Calculated properties

Formula, Symmetry, System, Functional, Remark, Result
NbGe2, Fddd, -, r2SCAN, -, lowest zone-center optical phonon frequency (negative if imaginary) 106.5 cm-1
tetragonal Al3MgBa, I-4m2, uniaxial strain ε = +2% along [100], PBEsol, without LO-TO splitting, highest phonon wavenumber at q = 0 (without LO–TO splitting) 320 cm-1
SnZr2S2Se4, C2, -, HSE06+D3(BJ), -, "calculated direct gap E_g,dir 0.805 eV; harmonic average of the effective mass of holes over crystal directions 0.444 m_0"
LuAgO, P4/nmm, -, HSE06, without LO-TO splitting, highest phonon wavenumber at q = 0 (without LO–TO splitting) 564 cm-1
hexagonal NbTa2N3, P6_3/mmc, -, HSE06, -, volume 10.6 Å3/atom
tetragonal Sr2Ba2P2O, I4/mmm, "under biaxial strain of +2% in the (001) plane, other dimensions fixed", SevenNet-0+D3(BJ) (machine-learned potential), without LO-TO splitting, highest phonon wavenumber at q = 0 (without LO–TO splitting) 271 cm-1
tetragonal GePbCSn, P-4m2, -, r2SCAN, -, volume 23.2 Å3/atom
orthorhombic W5Ta, Cmmm, -, MACE-MPA-0 (machine-learned potential), -, modulus of rigidity (Hill average) 139.6 GPa; Young's modulus (Voigt–Reuss–Hill average) 370.3 GPa; ν_VRH 0.326; longitudinal wave velocity of the polycrystalline aggregate 5.389 km/s; isotropic aggregate V_S 2.737 km/s; θ_D from elastic constants 359.9 K